The Y–Sc complex (Y_Al–Sc_Al) in wurtzite aluminum nitride (charge -1, spin 1/2, about C1 symmetry, nucleus: Al with 4 N at 1.86 to 1.93 Å, 3.04 Å from the atom with the most spin) was studied in DD-PBE0 on HSE06 geometries (remark: the isotropic part lacks core polarization), where its a_iso(²⁷Al) equals 10.6 MHz and its b(²⁷Al) = (A_∥ − A_iso)/2 equals 7.06 MHz.
An interstitial Mg atom in diamond cubic silicon (charge +1, spin 1/2, about Td symmetry, nucleus: Si with 4 Si at 2.34 to 2.35 Å, 4.84 Å from the atom with the most spin, mean of 4 alike) was studied in r2SCAN on HSE06 geometries (remark: probably depends on the cell's size; sensitive to the k-mesh; the isotropic part lacks core polarization), where its A_iso(²⁹Si) equals -59.3 MHz and its anisotropic part b of the silicon-29 hyperfine interaction (where A∥ = a + 2b) equals -1.96 MHz.
Within harmonic transition-state theory on rev-vdW-DF2, the reaction MoCp(CO)2(NO)* → Mo(CO)2(NO)* + (Cp)* on Mo(110) precovered with 6.8 O per nm² (1.75 nm² cell) (remark: this method missed its lab check on clean surfaces' barriers; an adsorbed state may be short-lived; DFT didn't follow the whole path; the saddle is mainly another motion than the bond's breaking; may be too fast, as any rise to the separated fragments isn't counted) is found to have a log10(k_f/s⁻¹) at 200 °C of -22.2, a log10(k_f/s⁻¹) at 300 °C of -15.9 and a log10(k_f/s⁻¹) at 400 °C of -11.5.
Within r2SCAN on HSE06 geometries, the Zr–Ba complex (Zr_Hf–Ba_Hf) in m-hafnia (charge -1, spin 1/2, about C1 symmetry, nucleus: O with 1 O at 2.04 Å and 4 Hf at 2.12 to 2.74 Å, with the most spin) (remark: this charge is never the stable one) is found to have an oxygen-17 quadrupole coupling constant (QCC) of -6.98 MHz and a Voronoi spin population of the atom of 0.499 electrons.
Os substituting for Zr in monoclinic zirconium dioxide (charge -3, spin 1/2, about C1 symmetry, nucleus: O with 1 Os at 2.01 Å and 3 Zr at 2.09 to 2.24 Å, 2.01 Å from the atom with the most spin) was studied in DD-PBE0 on HSE06 geometries (remark: this charge is never the stable one; the sign means little, as η is near 1), where its oxygen-17 quadrupole coupling constant (QCC) equals 1.82 MHz.
P on C's site next to vanadium (V, which isn't a vacancy) on Si's site in 4H-SiC (P63mc) (4H polytype, charge +1, spin 1/2, on the quasi-cubic site of C and the quasi-cubic site of Si, about Cs symmetry, nucleus: V with 4 C at 1.89 to 2.40 Å, 1 P at 2.31 Å and 1 Si at 2.63 Å, part of the defect and with the most spin) was studied in PBEsol on HSE06 geometries, where its Voronoi spin population of the atom equals 0.822 electrons.
Within CCSD(T)//ωB97X-D3(BJ), the gas-phase dissociative ionization e⁻ + GaF3(NHMe2) → GaF2(NHMe2)⁺ + F + 2 e⁻ (remark: not checked against measurements) is found to have a 0 K thermochemical threshold energy of 12.57 eV.
h-BN-like ZnO with 8.33% Ga and 4.17% compensating vacancies on the cation sublattice, constrained to be planar (zero pressure, one Zn42Ga4O48 SQS) was studied in LDA (remark: not checked against measurements), where its energy relative to the wurtzite phase equals 93.8 meV per formula unit.
Ce on Ga's site in wurtzite GaN (P63mc) (charge +1, no free-carrier scattering, 1e20 defects/cm³, 300 K, relaxation-time approximation) was studied in PBEsol (partly with r2SCAN force constants) + T-matrix and Boltzmann transport (remark: the same calculation in r2SCAN missed its lab check on dopants that give free carriers; the defect's scattering is probably a little low), where its cut-off frequency below which phonon modes account for 50% of the lattice heat conduction equals 4.0 THz and its phonon mean free path ℓ at which the normalised accumulated κ is 50% equals 140 nm.
Within r2SCAN with HSE06 band edges, Sr substituting for Al in AlAs8Ga7 (No. 216) (chemically ordered alloy, growth conditions giving the lowest formation energy, Δμ(Sr) = -2.57 eV, Δμ(Al) = -1.14 eV with respect to elemental Sr and Al) (remark: not converged with the cell's size; the defect may not keep this charge in a larger cell; not checked against measurements) is found to have a formation energy in the +1 charge state with the Fermi level at the valence band maximum of 3.34 eV.
Within r2SCAN on HSE06 geometries, Mg on Si's site next to Mg on Si's site in α-quartz SiO2 (P3221) (charge -1, spin 1/2, about C1 symmetry) is found to have a total spin population on the Mg atoms of 0.00 electrons, a total spin population on the O atoms of 1.00 electrons and a total spin population on the Si atoms of 0.01 electrons.
An O atom (neighbours Ga at 1.86 Å (which has 4 O), Ga at 1.91 Å (3 O), Zn at 1.99 Å (4 O); 2.02 Å from the defect) at an O vacancy (charge 0; the missing O was bonded to 1 Ga and 3 Zn; nearest metals Ga at 1.4 Å, Zn at 2.0 Å, Zn at 2.4 Å, Zn at 2.5 Å and Ga at 3.4 Å) in gallium zinc oxide (amorphous, 1 Ga per 2 Zn) (convolved with a 1 eV broadening function, energies calibrated on the observed peak of ZnO) was studied in LAK with a full core hole on r2SCAN geometries (remark: not checked against measurements; a learned potential made the glass; includes a lasting rearrangement of the glass), where its absolute height of the 1st of 2 peaks in the oxygen K-edge absorption spectrum equals 1.13 Mb and its O K-edge XAS intensity at the top of peak 2 of 2 (as a cross section) equals 0.33 Mb.
MoO2Cl2 adsorbed on Cu(100) with 0.5 ML Cl in fourfold hollow sites, c(2×2) (intact molecule, surface coverage 0.99 nm^-2) was studied in r2SCAN+rVV10, where its d_min(Mo_ads···Cl_surf), nonbonded equals 3.42 Å, its largest-magnitude change in Mo-Cl bond length on adsorption (signed) equals 0.006 Å and its largest-magnitude change in Mo-O bond length on adsorption (signed) equals 0.004 Å.
Within r2SCAN+rVV10 on r2SCAN geometries, the recoil ejection of TiH from the surface of H-modified TiN(100) (8.4 H nm⁻² added to the bare surface) (TiH kicked collectively along the outward normal, 4 Ti–N + 1 Ti–H bonds to the surface, Ti depth 2.78 Å below the top atom, cell area 0.71 nm², 0 K) (remark: not checked against measurements) is found to have an energy cost of removing a neutral TiH group with both fragment and surface held rigid of 8.14 eV.
Na on In's site in InAlP2 (P-4m2) was studied in r2SCAN with HSE06 band edges (remark: such peaks were too low in GaN), where its luminescence peak if a centre of charge -1 captures an electron radiatively equals 1.09 eV.
the Al_Si substitutional defect near the Si3N4/Al0.25Ga0.75N interface, polar-face model (amorphous Si3N4 on Al0.25Ga0.75N(0001) (metal polarity), interface 1, 2.6 Å into the Si3N4, N coordination 4) was studied in HISS (remark: one site in one model; a metastable level in HSE06; the defect moves or rebonds away from this site; the same calculation in HSE06 missed its lab check), where its (0/-1) charge transition level above the VBM of Al0.25Ga0.75N equals 1.30 eV.